First-principles data

formula, space group, case, theory, remark, ΔE_sub [eV]
Sn2Ge3, "C2/m, monoclinic", "point defect P_Ge (site 2 of 3), 1 in 18", PET-OMat-S (machine-learned potential), -, 0.32
SrMg2PtGe, I4mm, "In substituting for Mg, 1 in 10", optPBE-vdW, doubtful: it includes the strain energy of another functional's geometry, 0.02
2H-NbS2, "P63/mmc, hexagonal", "point defect C_S, 1 in 16", DFT (LDA), doubtful: it includes the strain energy of another functional's geometry, 3.20
Zr6CuBi2, "P31m, trigonal", "point defect As_Bi, 1 in 6", hybrid DFT (HSE06), -, -1.39
CaRh6As4, P-6m2, "Zn substituting for As (9-fold site), 1 in 12", DFT (PBEsol), -, 0.96
Sc2Rh5CuB2, "P4/mbm, tetragonal", "point defect Ni_Cu, 1 in 4", MS1, doubtful: it includes the strain energy of another functional's geometry, 0.26
Y3AlC, "Pm-3m, cubic", "point defect Hg_Al, 1 in 8", DFT (LDA), doubtful: it includes the strain energy of another functional's geometry, -0.06
Hf4SSe6Te, "P3m1, trigonal", "point defect O_Se (site 6 of 6), 1 in 24", SevenNet-l3i5 (machine-learned potential), doubtful: it includes the strain energy of another functional's geometry, -2.43